DFT results

hybrid DFT (HSE06) predicts that a random alloy of Zr0.875Nb0.125O2 (space group P21/c) has a theoretical energy gap of 1.8 eV. DFT (r2SCAN) predicts that MgNb₃O₈ (space group Cm, #8) has a theoretical energy gap of 0.1 eV. hybrid DFT (HSE06) gives a configurationally random alloy of Bi₀.₇Lu₁.₃Sn₂O₇ (space group Fd3̄m, #227) a theoretical energy gap of 4.5 eV. hybrid DFT (HSE06) predicts that a configurationally random alloy of Y₂MoMnO₇ (space group Fd3̄m, #227) has a theoretical energy gap of 1.4 eV. hybrid DFT (HSE06) gives a configurationally random alloy of CuB₀.₃₅₇Al₀.₆₄₃Se₂ (space group I4̄2d, #122) a theoretical energy gap of 2.4 eV. hybrid DFT (HSE06) gives a random alloy of YDyO3 (space group Ia-3) (remark: 4f levels left out) a theoretical energy gap of 5.6 eV. r²SCAN+rVV10 gives Na2H4TeO6 (space group C2/c) a theoretical energy gap of 3.7 eV. DFT (r2SCAN) predicts that chalcopyrite CuBSe₂ has a theoretical energy gap of 1.7 eV. DFT (r2SCAN) predicts that B2 YbRh has a theoretical energy gap of 0.0 eV. hybrid DFT (HSE06) gives a random alloy of Gd2Si0.875Ge0.125O5 (space group P21/c) a theoretical energy gap of 6.3 eV. hybrid DFT (HSE06) gives a configurationally random alloy of Pd₀.₅Mg₀.₅F₂ (space group P4₂/mnm, #136) a theoretical energy gap of 3.6 eV. hybrid DFT (HSE06) predicts that a configurationally random alloy of Mn₀.₀₅Mo₀.₉₅Te₂ (space group P6₃/mmc, #194) has a theoretical energy gap of 0.7 eV.